| crystal | space group | case | method | result |
|---|---|---|---|---|
| Zn3BeSe4 | P-43m | - | DD-RSH-CAM with spin-orbit coupling | calculated band gap 3.52 eV |
| Cu2ReBr6 | P2_1/c | - | r2SCAN+rVV10 | bulk modulus 36 GPa |
| Ti7Sn16SeO48 | Cmmm | - | HSE06 | density 6.18 g/cm³ |
| Zr19TiSb12N3Te | P312 | - | r²SCAN | volume 20.6 Å³/atom |
| Mg2ZnTe3 | Imm2 | - | HSE06 with spin-orbit coupling where it matters, at 300 K | density-of-states mass of the holes in HSE06 0.94 mₑ |
| Na2Mg7Sn2As8 | P-4m2 | - | r2SCAN+rVV10 | shear modulus 26 GPa; Young's modulus 66 GPa |
| Pd3Bi2S2 | I213 | - | PBEsol | density 9.34 g/cm³; states at Fermi level 0.22 per eV per atom |
| La7Cu6RhO21 | R-3 | neutral O monovacancy | r²SCAN | change of the net moment by a vacancy 0.00 μB |
| TaNbN3 | Pmmn | (013) surface | r²SCAN | work function 4.66 eV |
| LiV3O4 | R-3m | - | r²SCAN | mean surface energy of the equilibrium shape 1.17 J/m²; flatness of the equilibrium shape 1.36; elongation of the equilibrium shape 1; sphericity of the equilibrium shape 0.83; formation energy of a 5 nm particle -2.270 eV per atom |
| MgPdSi | Pnma | - | r²SCAN | shear modulus 43 GPa; Young's modulus 114 GPa |
| CsPS4 | C222_1 | - | HSE06 | calculated least direct gap 3.52 eV; calculated band gap with spin-orbit coupling 3.51 eV |
| L12 Cu3Ag | - | (221) slab | r2SCAN+rVV10 | work function 4.54 eV |
| CsCuMoTe4 | I-4 | - | HSE06 | calculated least direct gap 1.21 eV; calculated band gap with spin-orbit coupling 0.79 eV |
| Na6Ca4(O2)(SO4)6 | P1 | - | r²SCAN | volume 12.6 Å³/atom |
| Y7CdGa16 | P6/mmm | (11-20) surface | r²SCAN | surface energy 1.25 J/m2 |
| ZrReN3 | Cmcm | (132) slab | r²SCAN | surface energy 1.27 J/m2 |
| ReCo | P-6m2 | - | r²SCAN | largest atomic moment 1.49 μB; magnetisation 0.00 T; size of the spin polarisation at Fermi level 0.00 %; lead of parallel spins over the best other order -23 meV per magnetic atom |
| Co15Au5N4 | P-3m1 | - | r²SCAN | density 11.63 g/cm³; energy above competing phases 73 meV/atom; cohesive energy 4.40 eV/atom; states at Fermi level 0.50 per eV per atom |
| HgZn2BeTe4 | P-4m2 | - | r2SCAN+rVV10 | energy of formation -0.39 eV/atom |
| La18OTe35 | Pm | - | r²SCAN | net moment 0.00 μB/atom |
| Zr2TiC3 | C2/m | (131) surface | r²SCAN | surface energy 1.67 J/m2 |
| ScTa2C3 | R3m | (10-17) surface | BEEF-vdW, on RPBE's structures | adsorption energy of H by BEEF-vdW -0.65 eV |
| Ba6CaNi2W3O18 | P-3m1 | - | HSE06 | calculated band gap 4.19 eV |